{"formula": "ordered Si2.5Ge0.5N4", "sg": "R-3m", "xc": "PBEsol+D3", "remark": "doubtful: it includes the strain energy of another functional's geometry", "energy of mixing ΔE_mix (reference states: Ge3N4 and Si3N4, both in space group Fd-3m) [meV atom⁻¹]": 43.34}
{"formula": "Si2GeN4", "sg": "Imma", "xc": "PBE+D3", "remark": "doubtful: it includes the strain energy of another functional's geometry", "energy of mixing ΔE_mix (reference states: Ge3N4 and Si3N4, both in space group Fd-3m) [meV atom⁻¹]": 70.46}